Calculated properties

formula & symmetry & system & theory & remark & result \\
\hline
tetragonal copper nitroprusside (FeCuC$_{5}$N$_{6}$O) & - & ε$_{biax}$ = -1.2% in the (001) plane & DFT (PBEsol) & - & largest spin moment on one atom 0.643 μB; energy relative to the unstrained cell 3.354 meV/atom; mean in-plane stress, positive in tension -2.397 GPa \\
Ba$_{2}$IrBiO$_{6}$ & P$\bar{1}$, #2 & - & HSE06 hybrid DFT & - & largest spin moment on one atom 1.045 μB \\
MgMnCu$_{4}$Si$_{2}$S$_{8}$ & Pm, #6 & - & mBJ & - & largest spin moment on one atom 4.265 μB \\
FeWF$_{6}$ & Fm$\bar{3}$m, #225 & - & DFT-LDA & - & largest spin moment on one atom 3.560 μB \\
InGeCrF$_{6}$ & P3, #143 & uniaxial [11$\bar{2}$0] strain of +1.5% & TPSSh & - & largest spin moment on one atom 2.847 μB \\
CaNi4O8 & R-3m & +1.5% biaxial strain in the (0001) plane & r2SCAN+SOC & - & largest spin moment on one atom 1.654 μB; largest orbital moment on one atom, in size 0.079 μB \\
Na$_{2}$AuCoO$_{4}$ & Cm, #8 & - & AM05+U & - & largest spin moment on one atom 1.714 μB \\
Ba$_{2}$OsBiO$_{6}$ & R$\bar{3}$, #148 & uniaxial [1$\bar{1}$00] strain of -0.75% & DFT (PBEsol) & not the ground state & largest spin moment on one atom 1.503 μB \\
CoC2N2SeS & Cm & - & r2SCAN+rVV10 & - & largest spin moment on one atom 2.456 μB \\
CuNbVO6 & P1 & - & DD-RSH-CAM & - & largest spin moment on one atom 0.876 μB \\
NaTbO$_{2}$ & I4$_{1}$/amd, #141 & ε$_{biax}$ = +1% in the (001) plane & r2SCAN meta-GGA & - & largest spin moment on one atom 5.882 μB; energy relative to the unstrained cell 2.036 meV/atom; mean in-plane stress, positive in tension 2.345 GPa \\
GdSc$_{5}$TeO$_{12}$ & P1, #1 & - & HSE06 hybrid DFT & - & largest spin moment on one atom 6.905 μB; energy of mixing from Gd6TeO12 and Sc6TeO12 in the R-3 structure 16.68 meV/atom \\